{"compound": "hydroxylated anatase TiO2(001), with 4.7 terminal OH per nm²", "system": "C atom (bonded to 2 H, C and Si) of intact adsorbed Si(nPr)Cl3, coverage 0.78 per nm²", "method": "r²SCAN ΔSCF on r²SCAN+rVV10 geometries", "remark": "not checked against measurements; the real surface's full reconstruction is left out", "core-level C 1s binding-energy shift (relative to C bonded to 2 H, C and Si in gaseous Si(nPr)Cl3) [eV]": -1.14, "initial-state part of the C 1s shift (relative to C bonded to 2 H, C and Si in gaseous Si(nPr)Cl3) [eV]": 0.06, "final-state (screening) part of the C 1s shift (relative to C bonded to 2 H, C and Si in gaseous Si(nPr)Cl3) [eV]": -1.20}
{"compound": "C on O's site with added H near the interface of amorphous Al2O3 on β-Ga2O3(-201)", "system": "0.8 Å into the β-Ga2O3 from interface 1", "method": "hybrid DFT (HSE06)", "remark": "one site in one model; not checked against measurements", "binding energy (positive if bound) relative to interstitial H 4.3 Å into the β-Ga2O3 (Fermi level at the CBM of β-Ga2O3) [eV]": 2.55}
{"compound": "β-Si3N4(0001) with surface densities of 6.0 nm⁻² for NH2 and 6.0 nm⁻² for NH", "system": "band of the Si-N stretch of NH2 bonded to Si (2 modes per cell) at the reacting site before the step N-H* + SiH3(NiPr2) → N-SiH3* + HNiPr2, slab model with a cell area of 1.5 nm²", "method": "DFT (PBEsol)", "remark": "not checked against measurements", "infrared band strength per cell for out-of-plane polarisation [km/mol]": 34}
{"compound": "CH3OH* → CH2OH* + H* step on the (0001) facet of Ru precovered with 1.3 DMBD per nm²", "system": "1.59 nm² cell, dmbd: 2,3-dimethylbutadiene", "method": "harmonic transition-state theory on optB88-vdW//rev-vdW-DF2", "remark": "the same calculation in rev-vdW-DF2 missed its lab check on clean surfaces' barriers", "decadic logarithm of the forward rate coefficient in s⁻¹ at 200 °C": 5.2, "decadic logarithm of the forward rate coefficient in s⁻¹ at 300 °C": 6.4, "decadic logarithm of the forward rate coefficient in s⁻¹ at 400 °C": 7.2, "log10(k_rev/s⁻¹) at 300 °C, per site at unit coverages": 5.9}
{"compound": "transition state of the gas-phase oxidative addition NbCp(CO)3 + H2O → NbHCp(OH)(CO)3", "system": "singlet reaction channel", "method": "ωB97X-D3(BJ)", "imaginary frequency magnitude [cm^-1]": 1356, "net Hirshfeld charge on the first reactant moiety [e]": 0.19}
{"compound": "aqueous cleavage of the Si-O bond of the silicon oxynitride cluster model Si(NH2)2(OH)-OSiH3 by HF2⁻ with NH4⁺", "system": "3 additional explicit water molecules, 1 M preassociated etchant, associative pathway", "method": "ωB97M-V/C-PCM//B3LYP-D4", "remark": "this method missed its lab check", "Gibbs free energy of the reactant complex relative to the separated reactants at 25 °C [kJ/mol]": 14.3, "Gibbs free energy of the first transition state (Si-F bond formation) relative to the separated reactants at 25 °C [kJ/mol]": 41.5, "free-energy difference at 25 °C (first intermediate, an adduct, minus separated reactants) [kJ/mol]": -25.3, "ΔG(separated reactants → TS2) at 25 °C (H transfer) [kJ/mol]": 14.4, "ΔG of the second intermediate vs. separated reactants (adduct, 25 °C) [kJ/mol]": -17.7, "Gibbs energy ΔG of transition state 3 (silicon–fluorine bond formation) at 25 °C with respect to the reactants at infinite separation [kJ/mol]": 1.2}
{"compound": "hydroxylated monoclinic HfO2(-111) surface bearing 2.3 terminal OH and 2.3 bridging OH per nm²", "system": "reaction O-AlMe2* + H2O → O-AlMe(OH)* + CH4 (co-reactant's ligand exchange; following O-H* + AlMe3 → O-AlMe2* + CH4; the grafted Al is bonded to one O and one OH of the surface), computational cell spanning 1.31 nm^2", "method": "transition-state theory on HSE06-D3(BJ)//r²SCAN+rVV10", "remark": "r2SCAN+rVV10 missed its lab check on barriers; a higher saddle may lie on the way; the barrier may be largely the molecule's release from another site", "base-10 logarithm of the forward reaction rate (s⁻¹ per vacant site) for the gaseous reactant at 1 Torr and 300 °C": 4.8, "base-10 logarithm of the forward reaction rate (s⁻¹ per vacant site) for the gaseous reactant at 1 Torr and 400 °C": 4.4, "log_10 k(100 °C) for barrier crossing by the adsorbed reactant (k in s⁻¹)": 0.3, "log_10 k(200 °C) for barrier crossing by the adsorbed reactant (k in s⁻¹)": 3.1, "log_10 k(300 °C) for barrier crossing by the adsorbed reactant (k in s⁻¹)": 4.8, "log_10 k(400 °C) for barrier crossing by the adsorbed reactant (k in s⁻¹)": 6.1}
{"compound": "adsorbate-free GaN(10-10)", "system": "reaction Si2H6(g) → SiH3* + SiH3* (dissociative adsorption; SiH3 goes to the Ga atom and SiH3 to the N atom) at two bonded surface atoms (bare Ga and bare N), 1.32 nm² simulation cell", "method": "ωB97M-V//r²SCAN+rVV10", "remark": "not checked against measurements", "product energy referenced to the separated reactants [eV]": -3.00}